Simulation summary

Q: What does r2SCAN+rVV10 give for the etch step (*O)(*Si)(*SiCl)SiCl + Cl(g) → (*O)(*SiCl)SiCl2 + *Si• (Cl• breaking the Si-Si back bond; O inserted in one of its back bonds) on mono-Cl-terminated Si(100)-(2×1) (one Cl bonded to each dimer atom) (1.18 nm² cell)?
A: The product-state length of the new Si-Cl bond is 2.04 Å.